Relaxed structures from a DFT study of N on O's site near the interface of amorphous HfO2 on amorphous InGaZn4O7

They can include metastable forms and reference structures, such as a clean host or a free molecule. Learned potentials proposed many of the starting structures, and made any amorphous part.

A periodic cell (Ga11Hf40In11NO156Zn44, charge +4, net moment 1 μB), relaxed in r2SCAN:
263
Lattice="11 0 0 0 11 0 0 0 26.5684" pbc="T T T"
O 3.308 6.543 0.354
O 0.365 7.029 0.481
O 6.619 8.86 0.837
In 1.802 2.391 0.933
O 9.749 9.399 1.008
Zn 0.049 10.894 0.991
Zn 7.444 7.113 1.126
O 6.242 5.601 1.196
O 1.893 10.013 1.188
Zn 6.101 1.796 1.333
Zn 2.893 8.321 1.41
O 1.677 4.378 1.541
In 7.937 10.358 1.652
O 5.303 10.951 1.665
Zn 4.503 5.962 1.904
O 10.955 1.582 2.031
Zn 3.42 10.98 2.217
O 5.378 3.257 2.32
Zn 10.29 7.846 2.252
O 7.867 1.312 2.401
O 2.731 1.727 2.63
O 8.954 4.058 2.615
Zn 6.971 4.316 2.553
O 8.539 7.163 2.711
Zn 5.551 9.02 2.659
Ga 9.357 2.293 2.778
O 4.17 7.752 2.764
Zn 1.526 5.107 3.301
O 3.549 5.37 3.547
O 0.174 6.457 3.604
O 7.087 9.798 3.597
In 3.856 3.203 3.712
Zn 1.03 1.815 3.777
O 10.316 9.102 3.959
O 4.063 10.415 4.02
In 9.062 5.633 4.093
Zn 5.856 0.201 4.317
O 10.03 1.815 4.52
O 1.816 3.485 4.458
O 7.088 4.813 4.496
O 2.214 8.296 4.53
Ga 3.604 6.95 4.611
Zn 8.312 8.716 4.64
Ga 0.448 7.864 4.797
Zn 10.224 10.881 4.753
O 5.124 2.003 4.943
O 1.32 0.222 5.111
Ga 2.773 9.95 5.189
Zn 6.484 3.288 5.431
O 8.313 7.091 5.65
O 5.113 7.354 5.573
O 10.095 4.888 5.826
Zn 1.09 4.599 5.939
Zn 6.539 6.067 6.004
Zn 9.61 2.995 6.108
O 8.919 10.274 6.09
O 2.441 6.034 6.158
O 6.042 10.791 6.324
O 0.128 7.823 6.593
Ga 1.207 1.272 6.67
Zn 4.699 1.254 6.698
O 7.814 2.333 6.7
Zn 5.411 8.926 6.655
O 5.393 4.426 6.784
Ga 7.719 0.417 6.92
O 0.487 2.924 6.931
O 3.316 9.381 6.892
In 9.492 6.465 7.323
O 2.89 1.029 7.388
Zn 3.743 5.191 7.391
Zn 10.259 9.473 7.399
Zn 2.01 7.59 7.528
O 0.071 0.251 7.708
O 7.662 5.409 7.912
O 6.372 8.254 8.26
In 6.599 3.56 8.357
O 5.238 1.94 8.453
Ga 2.666 10.362 8.467
O 7.704 0.192 8.736
Zn 0.637 3.792 8.737
O 3.487 6.804 8.731
O 9.406 8.294 8.748
O 2.616 4.046 8.769
O 10.688 5.479 8.767
O 1.427 9.011 8.822
Zn 3.306 2.256 9.173
Zn 4.636 8.264 9.287
Ga 0.224 0.83 9.467
In 6.744 6.361 9.507
Zn 5.725 0.457 9.572
O 4.196 10.137 9.594
O 2.034 0.656 9.82
In 7.713 9.268 9.758
O 10.755 2.517 9.891
O 5.323 4.824 9.937
In 3.239 5.405 10.311
In 10.929 8.836 10.319
Zn 8.221 1.262 10.431
O 7.356 3.037 10.357
O 10.095 10.771 10.407
Ga 10.249 5.819 10.497
O 6.06 7.92 10.741
O 8.38 6.04 10.862
O 4.023 1.997 11.011
O 0.501 7.017 11.133
O 6.828 10.88 11.078
Zn 5.543 3.249 11.242
O 8.869 8.793 11.516
In 3.32 10.882 11.506
Zn 8.366 4.184 11.613
Zn 10.774 2.559 11.847
O 10.372 4.478 11.785
O 3.629 6.829 11.941
O 1.546 9.719 11.949
O 2.232 4.461 11.966
O 9.067 1.525 12.258
Zn 1.999 7.871 12.266
Ga 5.122 7.864 12.327
Zn 9.328 10.537 12.259
Zn 2.731 2.579 12.454
Zn 8.153 7.301 12.508
O 4.558 9.562 12.7
Zn 6.242 10.672 12.91
O 5.097 3.898 13.025
Zn 0.564 5.444 13.059
O 0.966 1.739 13.182
Zn 3.553 5.152 13.261
O 3.673 0.876 13.43
O 6.317 7.025 13.443
O 8.109 4.035 13.539
Zn 0.951 10.739 13.565
O 6.51 1.502 13.72
Ga 8.218 2.199 13.8
O 9.432 6.647 13.814
O 1.251 7.147 13.897
Zn 6.35 4.968 13.999
O 10.081 9.986 13.986
O 6.998 9.572 14.326
Zn 10.564 8.107 14.357
O 2.957 3.168 14.54
Hf 4.811 2.175 14.603
O 10.979 4.297 14.686
Zn 3.848 10.259 14.768
O 3.244 5.833 14.964
O 9.252 1.469 15.13
Hf 1.088 2.707 15.087
O 1.893 9.951 15.097
Hf 9.199 5.224 15.235
O 4.213 8.383 15.399
Hf 8.544 10.332 15.407
O 7.211 5.873 15.5
Hf 6.421 7.834 15.515
Hf 2.346 7.588 15.675
O 5.288 3.811 15.828
O 4.64 0.759 16.039
O 8.328 8.309 16.121
O 8.175 3.738 16.194
O 0.343 8.108 16.237
O 0.637 1.274 16.384
O 7.419 0.599 16.551
Hf 3.472 4.665 16.594
O 1.939 3.388 16.875
O 9.823 10.085 16.926
Hf 0.905 10.296 16.914
O 9.512 5.982 17.049
O 5.527 6.595 17.025
Hf 8.774 2.08 17.147
O 5.933 9.235 17.061
Hf 6.605 4.777 17.303
O 2.86 6.449 17.308
O 2.459 8.957 17.534
Hf 5.754 0.132 17.641
Hf 9.825 7.947 17.588
O 10.276 3.456 18.044
Hf 4.417 8.053 17.956
O 7.317 2.908 18.338
O 4.751 4.374 18.265
Hf 0.93 2.216 18.415
O 1.732 0.305 18.522
O 10.031 1.083 18.504
O 0.044 9.285 18.809
O 7.613 5.763 18.895
O 4.393 10.05 18.902
O 0.054 6.425 18.954
O 7.344 0.221 19.085
Hf 9.526 5.004 19.127
O 5.072 1.633 19.189
O 8.551 8.6 19.184
O 2.144 3.863 19.358
Hf 9.2 10.59 19.522
O 3.192 7.559 19.63
O 5.716 7.732 19.565
Hf 1.862 9.242 19.601
Hf 4.092 3.443 19.926
Hf 7.121 2.083 20.245
Hf 1.468 5.718 20.165
Hf 7.516 7.312 20.371
O 0.697 1.887 20.519
Hf 4.429 0.137 20.552
O 8.546 3.625 20.577
O 10.876 4.489 20.714
O 8.833 1.115 20.929
O 5.834 3.575 21
O 9.182 6.361 20.968
O 3.485 5.175 21.135
O 1.35 7.793 21.067
O 2.575 10.46 21.071
O 3.455 1.896 21.22
Hf 4.492 7.371 21.184
Hf 10.078 2.62 21.449
O 6.112 0.637 21.525
N 0.12 9.934 21.475
O 9.801 9.884 21.545
O 6.119 6.264 21.695
O 4.832 9.339 21.711
Hf 1.815 1.048 22.055
O 1.152 5.722 22.333
O 7.391 8.457 22.335
Hf 10.014 5.591 22.578
Hf 6.335 4.476 22.757
O 0.565 9.687 22.766
Hf 6.318 10.181 22.913
O 10.938 1.24 22.965
O 3.566 7.051 22.984
Hf 1.455 7.701 23.049
O 1.809 3.037 23.125
Hf 2.839 4.751 23.07
O 7.31 2.881 23.232
O 10.138 3.697 23.214
O 8.122 5.674 23.439
O 7.948 0.207 23.532
O 4.569 3.802 23.59
O 2.647 0.615 23.936
Hf 9.807 10.71 23.876
O 10.703 7.08 23.981
Hf 7.377 7.44 24.173
O 5.503 0.498 24.385
O 2.425 8.677 24.516
Hf 0.343 2.595 24.637
O 5.773 8.79 24.556
O 8.739 8.97 24.606
O 2.393 5.907 24.686
Hf 4.01 2.066 24.804
O 5.747 6.122 24.783
Hf 7.531 1.849 24.94
O 9.588 1.449 25.043
Hf 4.027 7.384 25.072
O 0.143 9.834 25.288
O 2.467 3.234 25.646
Hf 2.221 10.396 25.602
O 10.973 4.31 25.705
Zn 9.155 4.927 25.824
Hf 10.139 8.146 25.803
O 5.572 2.643 25.953
O 7.899 3.596 25.95
O 8.533 6.787 25.973
O 0.956 1.101 26.097
Zn 6.162 4.549 26.119
Hf 5.492 10.337 26.207
O 3.728 0.653 26.295
O 7.245 0.408 26.446
O 3.911 9.037 26.37
Hf 1.515 5.477 26.481

A periodic cell (Ga11Hf40In11NO156Zn44, charge +4, net moment 1 μB), relaxed in r2SCAN:
263
Lattice="11 0 0 0 11 0 0 0 26.5684" pbc="T T T"
O 3.373 6.557 0.259
O 0.395 6.916 0.615
O 6.595 8.759 0.743
In 1.721 2.425 0.9
Zn 7.481 7.042 1.108
Zn 2.91 8.336 1.149
O 9.726 9.162 1.125
O 1.959 10.042 1.068
Zn 0.056 10.643 1.188
O 6.29 5.509 1.312
Zn 6.122 1.708 1.387
O 1.494 4.404 1.518
In 7.934 10.252 1.548
O 5.367 10.867 1.567
O 10.973 1.461 1.931
Zn 4.527 6.009 1.887
Zn 3.467 0 2.086
Zn 10.296 7.553 2.212
O 7.914 1.217 2.297
O 5.403 3.154 2.393
O 2.712 1.719 2.562
O 8.942 3.956 2.644
O 4.096 7.782 2.632
Zn 5.525 8.994 2.584
Ga 9.382 2.196 2.734
Zn 6.96 4.234 2.661
O 8.493 7.061 2.785
Zn 1.518 5.073 3.282
O 3.542 5.353 3.51
O 7.074 9.732 3.538
In 3.841 3.153 3.713
O 0.147 6.372 3.693
Zn 1.058 1.739 3.751
O 4.05 10.411 3.942
O 10.297 9.046 3.97
In 9.067 5.519 4.145
Zn 5.849 0.108 4.337
O 1.816 3.438 4.442
Zn 8.302 8.522 4.429
O 10.065 1.749 4.47
O 2.206 8.244 4.541
O 7.1 4.731 4.571
Ga 3.564 6.893 4.621
Zn 10.187 10.812 4.748
Ga 0.43 7.839 4.811
O 5.1 1.947 4.969
O 1.336 0.18 5.092
Ga 2.793 9.91 5.139
Zn 6.447 3.221 5.489
O 5.106 7.326 5.521
O 8.303 7.036 5.665
Zn 1.092 4.548 5.928
O 10.095 4.813 5.874
Zn 6.524 6.035 6.007
Zn 9.617 2.913 6.104
O 8.932 10.277 6.126
O 2.449 5.982 6.174
O 6.039 10.742 6.333
O 0.131 7.789 6.617
Zn 5.402 8.872 6.649
Ga 1.222 1.214 6.656
Zn 4.697 1.197 6.719
O 7.818 2.288 6.717
O 5.389 4.419 6.829
Ga 7.713 0.378 6.935
O 0.497 2.861 6.928
O 3.316 9.367 6.868
In 9.49 6.431 7.331
O 2.894 1.01 7.407
Zn 3.727 5.153 7.447
Zn 10.221 9.434 7.391
Zn 2 7.551 7.548
O 0.144 0.164 7.728
O 7.68 5.364 7.959
O 6.361 8.22 8.264
In 6.593 3.537 8.393
O 5.238 1.915 8.472
Ga 2.661 10.338 8.459
Zn 0.641 3.776 8.723
O 7.691 0.159 8.757
O 2.614 4.036 8.827
O 10.725 5.485 8.77
O 3.488 6.777 8.775
O 9.412 8.27 8.782
O 1.483 8.954 8.878
Zn 3.314 2.24 9.177
Zn 4.627 8.258 9.301
Ga 0.235 0.81 9.464
In 6.729 6.345 9.509
Zn 5.735 0.421 9.574
O 4.2 10.134 9.582
O 2.045 0.65 9.838
O 10.72 2.495 9.846
In 7.709 9.239 9.777
O 5.319 4.812 9.99
In 10.948 8.83 10.338
Zn 8.198 1.251 10.439
O 7.326 3.021 10.396
In 3.253 5.405 10.387
O 10.114 10.769 10.433
Ga 10.242 5.821 10.485
O 6.051 7.896 10.749
O 8.377 6.052 10.866
O 4.01 2.022 11.047
O 6.829 10.874 11.107
O 0.467 7.005 11.215
Zn 5.527 3.275 11.327
O 8.871 8.803 11.534
In 3.32 10.886 11.504
Zn 8.353 4.19 11.598
Zn 10.718 2.544 11.797
O 10.344 4.46 11.755
O 1.552 9.686 11.93
O 2.195 4.526 12.018
O 3.654 6.776 12.072
O 9.023 1.531 12.278
Zn 2.049 7.866 12.286
Zn 9.306 10.552 12.264
Zn 2.673 2.602 12.367
Ga 5.134 7.852 12.353
Zn 8.178 7.306 12.505
O 4.572 9.559 12.622
Zn 6.193 10.721 12.931
Zn 0.536 5.483 13.013
O 0.933 1.693 13.083
O 5.081 3.967 13.117
O 3.705 0.809 13.476
O 8.087 4.065 13.534
Zn 3.438 5.105 13.499
O 6.379 7.076 13.464
Zn 0.946 10.725 13.506
O 6.438 1.564 13.736
Ga 8.156 2.222 13.805
O 9.471 6.661 13.81
O 1.32 7.166 13.946
Zn 6.361 5.067 13.958
O 10.073 9.988 13.994
O 2.9 3.133 14.316
Zn 10.614 8.121 14.328
O 6.901 9.641 14.409
O 10.939 4.293 14.624
Hf 4.741 2.209 14.653
Zn 3.887 10.232 14.707
Hf 1.059 2.704 14.96
O 1.917 9.936 15.031
O 9.149 1.468 15.147
Hf 9.18 5.218 15.195
O 4.219 8.322 15.169
O 3.088 5.73 15.299
Hf 8.516 10.344 15.411
O 7.166 5.896 15.539
Hf 6.365 7.864 15.564
Hf 2.405 7.595 15.709
O 5.119 3.777 15.998
O 4.636 0.765 16.109
O 8.296 8.337 16.118
O 0.585 1.245 16.216
O 8.148 3.749 16.2
O 0.422 8.174 16.233
O 7.382 0.555 16.614
O 1.972 3.253 16.721
Hf 0.903 10.345 16.761
O 9.867 10.085 16.896
Hf 3.414 4.627 16.984
O 9.607 6.023 16.956
O 5.418 6.623 17.062
Hf 8.72 2.092 17.189
O 5.774 9.184 17.198
Hf 6.611 4.778 17.319
Hf 9.892 7.976 17.54
O 2.61 8.942 17.462
Hf 5.709 0.151 17.707
O 2.811 6.418 17.814
O 10.33 3.51 17.963
Hf 4.43 7.948 18.218
O 1.866 0.392 18.305
Hf 0.96 2.267 18.333
O 10.105 1.126 18.431
O 7.338 2.976 18.399
O 4.898 4.459 18.437
O 7.667 5.896 18.759
O 0.057 6.616 18.888
O 8.525 8.704 18.938
O 0.152 9.425 18.897
O 2.351 3.952 19.005
Hf 9.591 5.092 19.033
O 7.407 0.339 19.095
O 4.329 10.072 19.092
O 5.089 1.666 19.253
Hf 2.073 9.6 19.374
Hf 9.229 10.655 19.493
Hf 1.711 5.875 19.822
O 5.583 7.454 19.825
Hf 4.197 3.481 20.02
O 2.966 7.792 20.091
Hf 7.614 7.521 20.224
O 0.873 1.989 20.449
Hf 7.249 2.184 20.41
O 8.711 3.717 20.462
O 0.081 4.644 20.556
Hf 4.446 0.302 20.71
O 9.101 6.405 20.792
O 9.036 1.188 20.871
O 5.923 3.817 21.077
O 3.297 5.061 21.083
O 2.44 10.597 21.054
O 3.499 2.013 21.346
Hf 10.254 2.763 21.332
O 8.585 9.52 21.37
O 6.242 0.693 21.505
Hf 4.591 7.668 21.632
O 1.166 6.541 21.815
O 10.594 8.63 21.771
O 4.835 9.643 21.841
N 9.84 9.687 21.956
O 6.755 7.982 22.156
Hf 1.859 1.085 22.283
Hf 10.255 5.856 22.303
O 7.496 2.674 22.792
Hf 6.587 10.155 22.814
O 10.918 1.44 22.903
O 4.883 6.093 22.919
O 10.297 3.991 23.035
Hf 6.618 4.379 22.993
Hf 3.231 4.656 23.041
Hf 1.252 8.143 23.169
O 3.263 8.077 23.187
O 1.966 3.075 23.342
O 8.137 5.849 23.252
O 1.016 10.206 23.425
O 8.114 0.225 23.522
O 4.806 3.608 23.751
O 3.048 0.635 23.854
O 10.737 6.936 23.995
Hf 9.987 10.843 24.019
O 5.699 0.547 24.32
Hf 7.515 7.44 24.377
O 2.594 5.844 24.494
O 6.067 8.918 24.474
O 9.004 8.921 24.46
Hf 0.207 2.8 24.55
Hf 7.456 1.761 24.783
Hf 4.147 7.232 24.93
O 9.54 1.716 25.026
Hf 3.974 2.112 25.026
O 7.572 3.916 25.03
O 1.441 8.374 25.187
O 5.952 6.347 25.251
Zn 9.13 4.989 25.374
Hf 2.107 10.434 25.401
O 1.256 1.424 25.678
O 10.958 4.426 25.675
Hf 10.428 8.174 25.831
O 10.914 10.251 25.755
O 3.841 9.042 25.869
O 2.855 3.547 25.992
O 8.688 6.802 26.002
O 5.736 2.517 26.098
Hf 5.529 10.311 26.062
O 7.378 0.28 26.291
O 3.751 0.556 26.296
Zn 6.117 4.491 26.254
Hf 1.641 5.46 26.419

A periodic cell (Ga11Hf40In11NO156Zn44, charge +2, net moment 1 μB), relaxed in r2SCAN:
263
Lattice="11 0 0 0 11 0 0 0 26.5684" pbc="T T T"
O 3.368 6.561 0.256
O 0.413 6.959 0.589
O 6.654 8.787 0.704
In 1.771 2.456 0.913
Zn 2.882 8.355 1.033
Zn 7.533 7.064 1.053
O 9.76 9.202 1.099
O 1.947 10.056 1.051
Zn 0.051 10.719 1.079
O 6.318 5.546 1.317
Zn 6.113 1.748 1.413
O 1.492 4.432 1.546
In 7.971 10.296 1.507
O 5.395 10.892 1.546
Zn 4.512 5.96 1.805
O 10.978 1.496 1.927
Zn 3.48 0.02 2.033
Zn 10.32 7.592 2.189
O 7.915 1.251 2.285
O 5.377 3.197 2.435
O 4.153 7.818 2.546
Zn 5.592 9.04 2.454
O 2.72 1.726 2.589
Ga 9.386 2.22 2.722
O 8.929 3.975 2.653
Zn 6.951 4.257 2.666
O 8.513 7.08 2.763
Zn 1.527 5.099 3.32
O 3.539 5.421 3.501
O 7.099 9.753 3.513
Zn 1.052 1.748 3.75
O 0.138 6.38 3.697
In 3.822 3.175 3.753
O 4.033 10.395 3.91
O 10.311 9.037 3.983
In 9.049 5.538 4.139
Zn 5.829 0.077 4.329
Ga 3.734 7.121 4.31
Zn 8.299 8.511 4.392
O 10.051 1.748 4.46
O 1.805 3.452 4.465
O 2.226 8.245 4.55
O 7.075 4.732 4.583
Zn 10.171 10.808 4.727
Ga 0.446 7.822 4.83
O 5.068 1.935 4.986
O 1.324 0.191 5.096
Ga 2.787 9.938 5.139
Zn 6.407 3.222 5.497
O 5.116 7.369 5.468
O 8.265 7.041 5.656
O 10.017 4.786 5.873
Zn 1.003 4.499 5.98
Zn 6.487 6.036 6.008
Zn 9.557 2.887 6.094
O 8.928 10.315 6.13
O 6.031 10.737 6.32
O 2.23 5.885 6.418
O 0.058 7.786 6.612
Ga 1.19 1.193 6.677
Zn 4.659 1.158 6.728
O 7.772 2.284 6.729
Zn 5.371 8.877 6.673
O 5.35 4.422 6.839
Ga 7.684 0.376 6.948
O 3.364 9.46 6.85
O 0.41 2.81 6.952
In 9.446 6.412 7.331
O 2.858 1.034 7.439
Zn 3.663 5.108 7.448
Zn 10.167 9.418 7.386
Zn 1.85 7.364 7.676
O 0.172 0.093 7.755
O 7.643 5.348 7.964
O 6.328 8.191 8.266
In 6.55 3.519 8.411
O 5.224 1.88 8.474
Ga 2.636 10.29 8.454
Zn 0.621 3.746 8.747
O 7.668 0.13 8.767
O 10.693 5.459 8.774
O 3.488 6.719 8.839
O 9.381 8.243 8.776
O 2.585 3.972 8.884
O 1.486 8.873 8.884
Zn 3.291 2.186 9.203
Zn 4.594 8.217 9.321
Ga 0.222 0.767 9.485
In 6.709 6.306 9.537
Zn 5.705 0.397 9.597
O 4.181 10.096 9.585
In 7.676 9.204 9.783
O 2.026 0.576 9.858
O 10.715 2.45 9.872
O 5.32 4.752 10.01
In 10.931 8.784 10.347
O 7.316 2.982 10.404
In 3.25 5.335 10.425
O 10.088 10.718 10.428
Zn 8.173 1.216 10.469
Ga 10.221 5.771 10.503
O 6.032 7.859 10.755
O 8.358 5.994 10.886
O 4.01 1.96 11.056
O 6.804 10.841 11.121
O 0.451 6.96 11.208
Zn 5.525 3.216 11.359
O 8.842 8.74 11.52
In 3.301 10.823 11.523
Zn 8.34 4.134 11.635
Zn 10.715 2.49 11.834
O 10.335 4.407 11.766
O 1.535 9.624 11.937
O 2.186 4.452 12.046
O 3.649 6.719 12.09
Zn 9.265 10.501 12.249
O 9.008 1.491 12.306
Zn 2.035 7.805 12.309
Zn 2.683 2.532 12.412
Ga 5.129 7.798 12.37
Zn 8.186 7.255 12.548
O 4.55 9.496 12.624
Zn 6.146 10.704 12.956
O 0.939 1.621 13.099
O 5.06 3.924 13.131
Zn 0.481 5.438 13.068
O 3.748 0.763 13.475
Zn 3.409 5.06 13.514
O 6.369 7.017 13.476
Zn 0.922 10.646 13.539
O 8.063 4.011 13.559
O 6.451 1.54 13.767
O 9.487 6.568 13.824
Ga 8.181 2.177 13.886
O 10.063 9.91 13.924
Zn 6.334 5.01 14.01
O 1.322 7.095 13.959
O 2.888 3.06 14.365
Zn 10.607 8.054 14.36
O 6.913 9.597 14.366
O 10.907 4.209 14.631
Hf 4.753 2.189 14.692
Zn 3.866 10.214 14.752
Hf 1.039 2.635 14.998
O 1.916 9.878 15.059
O 9.228 1.428 15.188
Hf 9.152 5.117 15.242
O 4.211 8.318 15.233
O 3.108 5.697 15.298
Hf 8.537 10.342 15.367
O 7.168 5.858 15.557
Hf 6.371 7.848 15.577
Hf 2.404 7.548 15.762
O 5.109 3.755 16.014
O 4.6 0.752 16.137
O 8.302 8.298 16.074
O 0.442 8.079 16.226
O 0.691 1.195 16.291
O 8.122 3.656 16.251
O 7.341 0.545 16.521
O 9.929 10.025 16.722
O 1.886 3.303 16.752
Hf 0.937 10.283 16.839
Hf 3.399 4.608 16.993
O 9.616 5.956 16.964
O 5.449 6.669 17.092
O 5.816 9.207 17.18
Hf 8.613 1.987 17.384
Hf 6.629 4.828 17.381
Hf 9.869 7.955 17.495
O 2.564 8.937 17.561
Hf 5.727 0.171 17.713
O 2.815 6.428 17.767
O 10.272 3.449 18.127
Hf 4.425 8.035 18.22
O 1.829 0.321 18.45
O 10.12 1.017 18.437
Hf 0.925 2.203 18.357
O 4.892 4.501 18.438
O 7.36 3.16 18.521
O 7.705 5.972 18.766
O 8.555 8.757 18.836
O 0.078 9.386 18.758
O 0.073 6.602 18.877
O 7.512 0.644 18.963
O 2.367 3.974 19.022
Hf 9.574 5.119 19.075
O 4.425 10.078 19.068
O 5.032 1.708 19.203
Hf 1.887 9.521 19.556
Hf 9.27 10.569 19.663
Hf 1.716 5.875 19.821
O 5.586 7.492 19.822
Hf 4.196 3.506 20.021
O 2.962 7.783 20.105
Hf 7.606 7.684 20.243
O 0.889 2.022 20.465
Hf 7.263 2.268 20.473
O 8.704 3.866 20.619
O 0.088 4.68 20.588
Hf 4.439 0.323 20.66
O 9.171 6.629 20.831
O 9.018 1.286 20.914
O 7.887 9.626 21.014
O 5.904 3.891 21.101
O 3.32 5.105 21.095
O 2.515 10.655 21.078
O 3.52 2.068 21.362
Hf 10.273 2.798 21.353
O 0.407 9.05 21.357
O 6.191 0.787 21.492
N 10.457 10.026 21.525
Hf 4.611 7.628 21.626
O 1.189 6.543 21.815
O 4.88 9.614 21.753
O 6.717 7.796 22.242
Hf 1.895 1.127 22.293
Hf 10.259 5.854 22.286
Hf 6.7 10.105 22.561
O 7.47 2.705 22.798
O 10.956 1.481 22.899
Hf 6.626 4.421 22.991
Hf 3.224 4.656 23.046
O 4.838 6.093 22.99
O 10.303 3.998 23.071
Hf 1.326 8.183 23.107
O 3.311 8.114 23.189
O 8.213 5.837 23.304
O 1.951 3.103 23.357
O 8.095 0.232 23.474
O 1.127 10.26 23.47
O 4.822 3.646 23.779
Hf 9.999 10.812 23.838
O 3.079 0.708 23.888
O 10.767 7.031 23.898
Hf 7.515 7.513 24.323
O 9.064 8.925 24.295
O 5.665 0.733 24.407
O 6.17 9.057 24.406
O 2.572 5.857 24.496
Hf 0.2 2.791 24.575
Hf 7.478 1.781 24.764
Hf 4.137 7.222 24.912
O 9.549 1.701 24.973
Hf 4.064 2.13 25.05
O 7.579 3.935 25.018
Zn 9.137 5.059 25.224
O 1.477 8.409 25.18
O 5.974 6.427 25.263
Hf 2.11 10.483 25.379
O 1.228 1.431 25.744
O 10.949 4.46 25.663
O 10.873 10.279 25.661
Hf 10.459 8.216 25.764
O 3.897 9.055 25.847
O 2.861 3.581 26.011
O 8.725 6.868 25.958
Hf 5.565 10.367 25.983
O 5.772 2.597 26.191
Zn 6.173 4.545 26.245
O 7.41 0.299 26.27
O 3.745 0.588 26.334
Hf 1.622 5.453 26.414
